{"formula": "tetradymite-type Sb2SeTe2", "sg": "R-3m, #166", "case": "neutral selenium vacancy (VSe), supercell size: 35 atoms", "xc": "PBE+D3(BJ)", "mean outward NN displacement Δr around the defect [angstrom]": -0.116, "greatest distance moved by any host atom [angstrom]": 0.117}
{"formula": "LaPd5", "sg": "P6/mmm, #191", "case": "neutral lanthanum vacancy (VLa), supercell size: 36 atoms", "xc": "DFT (PBE)", "mean outward NN displacement Δr around the defect [angstrom]": -0.023, "greatest distance moved by any host atom [angstrom]": 0.132}
{"formula": "ordered MoSe0.5Te1.5", "sg": "P3m1, #156", "case": "neutral tellurium vacancy (VTe) (site 1 of 3), supercell size: 24 atoms", "xc": "rev-vdW-DF2", "mean outward NN displacement Δr around the defect [angstrom]": -0.098, "greatest distance moved by any host atom [angstrom]": 0.124}
{"formula": "Si2C", "sg": "Imm2", "case": "neutral Si vacancy (next to 4 Si), 30-atom cell", "xc": "DFT (PBE)", "mean outward NN displacement Δr around the defect [angstrom]": -0.180, "greatest distance moved by any host atom [angstrom]": 0.396}
{"formula": "WAl12", "sg": "Im-3, #204", "case": "neutral antisite tungsten on the aluminum sublattice (WAl), supercell size: 26 atoms", "xc": "DFT (PBE)", "mean outward NN displacement Δr around the defect [angstrom]": -0.033, "greatest distance moved by any host atom [angstrom]": 0.119}
{"formula": "Ba2TiSnO6", "sg": "Amm2, #38", "case": "neutral oxygen vacancy (VO) (next to 1 Sn and 1 Ti), supercell size: 40 atoms", "xc": "DFT (PBEsol)", "mean outward NN displacement Δr around the defect [angstrom]": -0.089, "greatest distance moved by any host atom [angstrom]": 0.322}
{"formula": "Sn5Si7", "sg": "P1, #1", "case": "neutral silicon vacancy (VSi) (site 5 of 7), supercell size: 24 atoms", "xc": "DFT (PBEsol)", "mean outward NN displacement Δr around the defect [angstrom]": -0.298, "greatest distance moved by any host atom [angstrom]": 0.731}
{"formula": "HfSn2Se6", "sg": "C2/m, #12", "case": "neutral antisite hafnium on the tin sublattice (HfSn), supercell size: 27 atoms", "xc": "PBE+D3(BJ)", "mean outward NN displacement Δr around the defect [angstrom]": -0.045, "greatest distance moved by any host atom [angstrom]": 0.100}
{"formula": "ordered Mg0.8Zn0.2O", "sg": "R-3m, #166", "case": "neutral zinc vacancy (VZn), supercell size: 40 atoms", "xc": "r2SCAN meta-GGA", "mean outward NN displacement Δr around the defect [angstrom]": 0.076, "greatest distance moved by any host atom [angstrom]": 0.100}
{"formula": "Ta2O5", "sg": "Cmmm", "case": "neutral O vacancy (site 2 of 3), 28-atom cell", "xc": "DFT (PBEsol)", "mean outward NN displacement Δr around the defect [angstrom]": -0.019, "greatest distance moved by any host atom [angstrom]": 0.142}
{"formula": "CuAlTe2", "sg": "P-3m1", "case": "neutral Cu vacancy, 36-atom cell", "xc": "DFT (PBEsol)", "mean outward NN displacement Δr around the defect [angstrom]": -0.004, "greatest distance moved by any host atom [angstrom]": 0.118}
{"formula": "SnGe7", "sg": "P3m1", "case": "neutral Ge vacancy (site 6 of 7), 32-atom cell", "xc": "DFT (PBEsol)", "mean outward NN displacement Δr around the defect [angstrom]": -0.308, "greatest distance moved by any host atom [angstrom]": 0.572}